Simulation summary

[DFT-r2SCAN] Zn₄Ir₃Ni [No. 139]: occupation n_3d per Ni atom = 9.0, barycentre of the filled part of the Ni 3d band referenced to the Fermi energy = -1.41 eV, occupation n_5d per Ir atom = 8.5, barycentre of the filled part of the Ir 5d band referenced to the Fermi energy = -2.39 eV, occupation n_3d per Zn atom = 9.9, barycentre of the filled part of the Zn 3d band referenced to the Fermi energy = -6.95 eV
[r2SCAN+U] Nb₄Mn₆MgO₁₈ [No. 143]: occupation n_3d per Mn atom = 5.1, occupied Mn 3d band center relative to the valence band maximum = -3.07 eV, occupation n_4d per Nb atom = 2.6, occupied Nb 4d band center relative to the valence band maximum = -5.11 eV, occupation n_2p per O atom = 5.0, occupied O 2p band center relative to the valence band maximum = -3.99 eV
[DFT-r2SCAN] ordered ZnGe₀.₅Si₀.₅As₂ [No. 121]: occupation n_4s per As atom = 1.7, occupied As 4s band center relative to the valence band maximum = -11.29 eV, occupation n_4p per As atom = 4.0, occupied As 4p band center relative to the valence band maximum = -3.29 eV
[r2SCAN+rVV10] K2BaBr6 [P-1]: occupation n_3p per K atom = 6.0, occupied K 3p band center relative to the valence band maximum = -12.06 eV, occupation n_5p per Ba atom = 6.0, occupied Ba 5p band center relative to the valence band maximum = -11.43 eV, occupation n_4p per Br atom = 5.5, occupied Br 4p band center relative to the valence band maximum = -1.33 eV
[DFT-r2SCAN] BaGe₆ [No. 63]: occupation n_5p per Ba atom = 6.0, barycentre of the filled part of the Ba 5p band referenced to the Fermi energy = -14.34 eV, occupation n_4s per Ge atom = 1.4, barycentre of the filled part of the Ge 4s band referenced to the Fermi energy = -8.87 eV, occupation n_4p per Ge atom = 2.8, barycentre of the filled part of the Ge 4p band referenced to the Fermi energy = -3.80 eV
[DFT-r2SCAN] ordered Zr₀.₅Ti₀.₅ [No. 51]: occupation n_4d per Zr atom = 3.3, barycentre of the filled part of the Zr 4d band referenced to the Fermi energy = -1.62 eV, occupation n_3d per Ti atom = 2.8, barycentre of the filled part of the Ti 3d band referenced to the Fermi energy = -1.33 eV
[DFT-r2SCAN] Ni5Zn2As [I4/mmm]: occupation n_4p per As atom = 3.8, barycentre of the filled part of the As 4p band referenced to the Fermi energy = -5.63 eV
[r2SCAN+U] AlCuAgF₆ [No. 15]: occupation n_2p per F atom = 5.7, occupied F 2p band center relative to the valence band maximum = -4.64 eV
[DFT-r2SCAN] Ga₃Co [No. 63]: occupation n_3d per Co atom = 8.0, barycentre of the filled part of the Co 3d band referenced to the Fermi energy = -2.01 eV, occupation n_4s per Ga atom = 1.1, barycentre of the filled part of the Ga 4s band referenced to the Fermi energy = -6.31 eV, occupation n_4p per Ga atom = 2.1, barycentre of the filled part of the Ga 4p band referenced to the Fermi energy = -4.46 eV
[DFT-r2SCAN] Ba2MgIr4Si4 [Cmcm]: occupation n_5p per Ba atom = 6.0, barycentre of the filled part of the Ba 5p band referenced to the Fermi energy = -13.10 eV, occupation n_5d per Ir atom = 8.2, barycentre of the filled part of the Ir 5d band referenced to the Fermi energy = -3.03 eV, occupation n_3p per Si atom = 3.0, barycentre of the filled part of the Si 3p band referenced to the Fermi energy = -3.52 eV
[r2SCAN+U] Ba2CrPuO6 [Fm-3m]: occupation n_5p per Ba atom = 5.9, occupied Ba 5p band center relative to the valence band maximum = -11.34 eV, occupation n_3d per Cr atom = 4.1, occupied Cr 3d band center relative to the valence band maximum = -2.16 eV, occupation n_6d per Pu atom = 1.8, occupied Pu 6d band center relative to the valence band maximum = -3.69 eV
[r2SCAN+rVV10] Sn₂BaS₃ [No. 6]: occupation n_5p per Ba atom = 6.0, occupied Ba 5p band center relative to the valence band maximum = -12.82 eV, occupation n_5s per Sn atom = 1.8, occupied Sn 5s band center relative to the valence band maximum = -5.89 eV, occupation n_5p per Sn atom = 1.9, occupation n_3p per S atom = 4.9